formula & space group & case & functional & remark & result \\
\hline
ZnInGaO4 & R3m & Mg_Ga defect, ordered approximant, net defect charge -1 e, 1×10²⁶ defects/m³, e-ph scattering omitted & PBEsol (partly with r2SCAN force constants) + T-matrix and Boltzmann transport & the same calculation in r2SCAN missed its lab check on dopants that give free carriers; the real, disordered material conducts heat much less well & mean phonon-defect scattering rate τ⁻¹ at 0.5 THz from the mass perturbation V_M alone 0.0026 ns⁻¹; mean phonon-defect scattering rate τ⁻¹ at 1 THz from the mass perturbation V_M alone 0.039 ns⁻¹; mean phonon-defect scattering rate τ⁻¹ at 1.5 THz from the mass perturbation V_M alone 0.19 ns⁻¹; mean phonon-defect scattering rate τ⁻¹ at 2 THz from the mass perturbation V_M alone 0.54 ns⁻¹; mean phonon-defect scattering rate τ⁻¹ at 3 THz from the mass perturbation V_M alone 1.2 ns⁻¹; mean phonon-defect scattering rate τ⁻¹ at 4 THz from the mass perturbation V_M alone 4.5 ns⁻¹ \\
gaseous IrCl2⁻ & - & triplet, anion of: iridium dichloride & PBE0-D3(BJ)//ωB97X-D3(BJ) & the singlet is spin-contaminated, so the true gap is probably about twice this & ΔE(triplet → singlet) excluding zero-point energy 0.39 eV \\
the gas-phase dissociation RuClBr⁺ → RuBr + Cl⁺ & - & - & ωB97M-V//ωB97X-D3(BJ) & not checked against measurements & dissociation energy at 0 K 7.12 eV \\
otherwise H-covered Si(110) & - & band of the P-H stretch of PH2 bonded to Si (2 modes per cell) at the reacting site after the step PH3(g) → PH2* + H* (at two bonded surface atoms (bare Si and bare Si)), 1.3 nm² cell & PBEsol & the product may have lower forms & harmonic freq. (intensity-weighted avg.) 2285 cm-1 \\
dissociation of cyclo[C(CHCH2)CHCHCHCH]* into cyclo[C(CCH2)CHCHCHCH]* and H* on the Ni-terminated (100) slab of δ-Ni2Si (b < a < c) & - & - & r2SCAN+rVV10//rev-vdW-DF2 & the same calculation in rev-vdW-DF2 missed its lab check & intrinsic activation energy of the surface step, from the adsorbed reactant 1.10 eV \\
α-cristobalite SiO2(101) with 4.9 single silanols per nm² & - & etch step (*O)SnF3 + HF(g) + H2O(g) → *OH + H2O(g) + SnF4(g) (HF breaking the last Sn-O back bond, with H2O as the proton's relay; once the site has reacted with 2 HF; Sn in place of the reacting Si atom; the site also has a dative bond to *OH), 1.63 nm² cell & r2SCAN+rVV10 & other bonds change too & zero-point energy correction to the reaction energy from separated reactants to separated products 0.04 eV \\
OH-terminated amorphous HfO2 (6.7 OH nm⁻²) & - & reaction HfCl4 → HfCl3* + Cl* at a full inhibitor layer of trimethoxy(propyl)silane (bound by Si(nPr)(OMe)3 + H* → SiC5H13O2* + CH4O; 2.5 per nm²), less one molecule per cell,, supercell area 1.19 nm², p_gas = 10 Pa & transition-state theory on rev-vdW-DF2//r2SCAN+rVV10 & not checked against measurements; from a constrained structure, not a true saddle; one patch of a glass that a learned potential made; the product can fall back, so it assumes a further step that takes 1 s; with estimated vibrations & log10 of the net rate per site in s⁻¹ at 150 °C, ignoring competing reactions -6.0; log10 of the net rate per site in s⁻¹ at 250 °C, ignoring competing reactions -4.9; log10 of the net rate per site in s⁻¹ at 350 °C, ignoring competing reactions -5.9 \\
reaction Rh(acac)(CO)2* → Rh(CO)2* + acac* on Rh(111) precovered with 23.5 B per nm² & - & 1.57 nm² cell, acac: acetylacetonate & RPBE//rev-vdW-DF2 & the layer has a lower arrangement that the search missed; the saddle has no imaginary mode on a rigid slab; the surface itself rearranges; the search may have missed a lower arrangement of the layer; it binds differently on the clean surface & ΔE_TS relative to the clean surface (gas-phase reference for both) 0.27 eV \\
reaction Ru(Me-amd)2(CO)2* → Ru(CH3NC(CH3)NCH2)(Me-amd)(CO)2* + H* on Al-terminated RuAl(100) & - & Me-amd: N,N'-dimethylacetamidinate & RPBE//rev-vdW-DF2 & - & intrinsic activation energy of the surface step, from the adsorbed reactant 1.60 eV; E_TS relative to the gas-phase reactant 1.53 eV \\
bond cleavage in Ta(NH2)Cl4* yielding Ta(NH)Cl4* + H* on ε-TaN(10-11) terminated by N atoms & - & - & harmonic transition-state theory on optB88-vdW//rev-vdW-DF2 & the same calculation in rev-vdW-DF2 missed its lab check on barriers; a bond is so stretched that an adsorbate may be little more than its pieces; a lower path, on which other bonds change too, may exist; the barrier may be far too high, as the path may not begin at the reactant's lowest pose & log₁₀ of the forward rate constant k_f (s⁻¹) at 200 °C -0.5; log₁₀ of the forward rate constant k_f (s⁻¹) at 300 °C 2.0; log₁₀ of the forward rate constant k_f (s⁻¹) at 400 °C 3.7; log₁₀(k_−1/s⁻¹), reverse step, per site with θ = 1 for each reacting adsorbate, T = 300 °C -10.2 \\
Pca2₁ Hf0.5Zr0.5O2 with 3.12% Mg on cation sites, compensated by vacancies on 1.56% of O sites & - & unstressed, one Zr16Hf15MgO63 special quasi-random structure, single-domain, long axis labelled 1, positive 3 along the polarization relative to the fluorite parent phase & r2SCAN+rVV10 & - & clamped-ion piezoelectric coefficient e33 0.60 C/m²; ionic contribution to the piezoelectric coefficient e33 -1.94 C/m²; clamped-ion C33 433 GPa \\
positively charged hydrogen interstitial bound to N at the 180° domain wall on the (10-10) plane of wurtzite AlN & - & inversion domain boundary of zigzag IDB* type, charge state +1, wall area per defect 93 Å², wall advancing as a flat plane & r2SCAN+rVV10 & not checked against measurements; the defect partly reverses its neighbours; uncorrected for its images' field, which can attract the wall & energy barrier for the domain wall to step through the defect in the easier direction 2.502 eV; E_a for the wall step through the defect, harder direction 3.247 eV; maximum cumulative energy rise as the domain wall passes the defect, easier direction 3.693 eV; E_a for domain-wall motion past the defect (overall, hard direction) 3.734 eV \\
the gas-phase reaction InHBr2 → InBr2 + H & - & - & a collision-limit estimate on ωB97M-V//PBE0-D3(BJ) & not checked against measurements & log10 of the upper-bound first-order rate constant (s⁻¹) in the high-pressure limit at 200 °C -14.3; log10 of the upper-bound first-order rate constant (s⁻¹) in the high-pressure limit at 300 °C -8.9; log10 of the upper-bound first-order rate constant (s⁻¹) in the high-pressure limit at 400 °C -5.1 \\
Al in place of Hf at the head-to-tail 90° domain wall on (011) in polar orthorhombic (Pca21) HfO2 & - & a twin that exchanges b and c, by the operation (a,c,b), charge -1, defect at (0.5, 0.5, 0) of the non-polar parent's cell, one defect per 74 Å² of wall, wall moving with oxygen staying in its cation tetrahedron & LDA on r2SCAN+rVV10 geometries & not checked against measurements & ΔE‡ for motion of the undefected domain wall, same area of wall 0.088 eV \\
cubic SrTiO3 & - & Zn_i defect & r2SCAN & - & net atomic charge of Zn from Bader analysis, defect charge state +2 1.22 e \\
gas-phase electron-impact dissociative ionization SO2Cl2 + e⁻ → Cl⁺ + SO2Cl + 2e⁻ & - & - & ωB97M-V//ωB97X-D3(BJ) & not checked against measurements & thermodynamic threshold (T = 0 K) 15.55 eV \\
ZnSe & F-43m & (111) ISF, 3% tensile strain normal to the plane, including the work done against the constant normal stress, periodic repeat of 47 Å & TASK on r2SCAN geometries & not checked against measurements; a shift away from the gap comes only from the repetition & calculated band-gap shrinkage -0.004 eV; valence-band offset relative to the perfect crystal (positive when the edge is higher) 0.004 eV; E_CBM − E_CBM(perfect crystal) 0.008 eV \\
CH3CC adsorbate on the Al/Rh-terminated RhAl(110) facet & - & - & rev-vdW-DF2 & this method missed its lab check & reaction energy of formation from gaseous CH4 and gaseous H2 3.46 eV \\
initially bare anatase TiO2(101), after replacing 3.4 O per nm² by S & - & reaction O(surface) + 1/2 S2(g) → S(surface) + 1/2 O2(g), periodic surface cell, 1.16 nm² in area & HSE06//r2SCAN+rVV10 & not checked against measurements & cumulative average reaction energy up to this coverage, starting from zero 1.92 eV \\
dissociation of adsorbed CH2CH(CH2)O into adsorbed CH2CHCH2 and O on Mo(321) & - & - & harmonic transition-state theory on r2SCAN+rVV10//rev-vdW-DF2 & the same calculation in rev-vdW-DF2 missed its lab check on barriers & log₁₀ of the forward rate constant k_f (s⁻¹) at 200 °C 11.1; log₁₀ of the forward rate constant k_f (s⁻¹) at 300 °C 11.5; log₁₀ of the forward rate constant k_f (s⁻¹) at 400 °C 11.8; log₁₀(k_−1/s⁻¹), reverse step, per site with θ = 1 for each reacting adsorbate, T = 300 °C -4.3 \\
pristine NiAl (110) facet & - & O atom (bonded to C, and to Al of the surface) of intact adsorbed COS, adsorbed at an areal density of 1.08/nm² & r2SCAN ΔSCF on r2SCAN+rVV10 geometries & its lab check passed, but had no case like this; at best metastable, as a reacted form is lower & O 1s core-level binding energy relative to E_F (calibrated against one experimental peak) 530.75 eV \\
a-Si3N4 slab terminated by NH2 (4.3 nm⁻²) and NH (4.3 nm⁻²) & - & reaction NH2* + tBuCOOH → O2CtBu* + NH3 (tBuCOOH = pivalic acid), supercell area 1.16 nm², p_gas = 10 Pa & transition-state theory on HSE06-D3(BJ)//r2SCAN+rVV10 & r2SCAN+rVV10 missed its lab check on sticking probabilities; its edge-sharing tetrahedra may be unusually reactive; one patch of a glass that a learned potential made; the slab has a lower form & log10 of the net rate per site in s⁻¹ at 150 °C, ignoring competing reactions 1.3; log10 of the net rate per site in s⁻¹ at 250 °C, ignoring competing reactions 0.9; log10 of the net rate per site in s⁻¹ at 350 °C, ignoring competing reactions 0.7; log10 of the net rate per site in s⁻¹ at 450 °C, ignoring competing reactions 0.5 \\
bixbyite Y2O3 & - & C_Y defect, Wyckoff position 24d, coordinated by 6 O at an average distance of 2.28 Å & r2SCAN with HSE06 band edges & the host's gap may be too narrow; this method missed its lab check & charge-state transition level (+/-) referenced to the VBM 3.55 eV; charge-state transition level (+/-) under the CBM 2.10 eV \\
gaseous AsI3 & - & name: arsenic triiodide & binary-encounter-Bethe (BEB) theory on Hartree-Fock orbitals with an ωB97M-V threshold & not checked against measurements & k_ion (Maxwellian electrons, k_BT = 2 eV) 1e-15 m³/s; k_ion (Maxwellian electrons, k_BT = 3 eV) 7.4e-15 m³/s; k_ion (Maxwellian electrons, k_BT = 5 eV) 4.1e-14 m³/s; k_ion (Maxwellian electrons, k_BT = 10 eV) 1.7e-13 m³/s \\
AlH(hfac) adsorbed on Al-terminated θ-CuAl2(001) & - & hfac: hexafluoroacetylacetonate & RPBE//rev-vdW-DF2 & the same calculation in rev-vdW-DF2 missed its lab check & E_form (ref. Al(s), H2O(g), CH4(g), HF(g), H2(g)) 9.32 eV \\
aqueous conversion of [MoO3(C2H3O2)]⁻ (tetrahedral, singlet, ligand bound by 1 carboxyl O) to [MoO2(C2H3O2)(OH)2(H2O)]⁻ (octahedral, singlet, ligand bound by 1 carboxyl O) & - & balanced by liquid water; ligand, in any protonation state: acetate & ωB97M-V/SMD//B3LYP-D4 with no outer waters & not checked against measurements & standard Gibbs free energy change at 25 °C 19.9 kJ/mol \\
the reactant complex of the gas-phase reaction Si(CH3)3(N(CH3)2) + Si(O)(OSiH3)2 → Si(CH3)3(OSi(OSiH3)2(N(CH3)2)) & - & singlet; second reactant: a molecular model of a silanone, which is an Si=O; surface modeled: silica & ωB97X-D3(BJ) & - & entropy relative to the separated reactants at 298 K and 1 bar -224.0 J/(mol K); sum of Hirshfeld charges on the atoms of the first reactant 0.44 e \\
bare Ru(0001) & - & tris(tert-butoxy)(hydroxy)silane adsorbed, 1.01 nm² cell & r2SCAN+rVV10 & crowded by its periodic images & difference in cell dipole moment, after minus before adsorption (positive if its positive end points outward) 0.79 e Å; adsorption-induced work function change -1.42 eV; adsorption-energy ZPE correction -0.06 eV; harmonic ΔS of adsorption at 250 °C and 1 bar -199 J/(mol K) \\
gas-phase reaction BCl2(NHtBu) → BCl2(NH2) + Me2C=CH2 & - & - & r2SCAN-D4//PBE0-D3(BJ) & not checked against measurements & ΔH^‡(298 K), single step 269.6 kJ/mol \\
w-SiC with a 180° domain wall on (31-40) & - & IDB* inversion domain boundary, kinks every 3½ unit cells, wall step by motion of these kinks & r2SCAN+rVV10 & - & mean Si bond length in the bulk-like region of a domain 1.885 Å; mean Si bond length at the domain wall 1.876 Å; mean silicon bond length at the transition state of the moving domain wall 1.872 Å \\
MoF6 adsorbed on bare α-MoO3(010) & - & coverage 0.77 per nm², intact & HSE06-D3//r2SCAN+rVV10 & not checked against measurements & E_ads (negative for stable adsorption) -0.36 eV \\
Cu2As & P4/nmm & (101) top surface, current along [010], single crystal with fully diffuse surfaces & r2SCAN + a Boltzmann size-effect model & not checked against measurements; its bulk resistivity comes from a calculation that missed its lab check & electrical resistivity at T = 295 K for a square cross-section interconnect line with 5 nm width 28.4 μΩ-cm; electrical resistivity at T = 295 K for a square cross-section interconnect line with 10 nm width 20.2 μΩ-cm; electrical resistivity at T = 295 K for a square cross-section interconnect line with 20 nm width 16.0 μΩ-cm \\